First-principles data

r²SCAN gives NaLiNpF6 in P-31c, No. 163 a hull distance of 65 meV/atom, an E_coh per atom of 4.93 eV atom⁻¹ and a density of 5.05 g cm⁻³.